Simulation summary

O₂/graphite(0001), non-dissociative adsorption, θ = 0.77 nm⁻² by r2SCAN+rVV10 -> shortest nonbonded distance from adsorbate O to surface C 3.18 Å, largest change in O-O bond length on adsorption 0.003 Å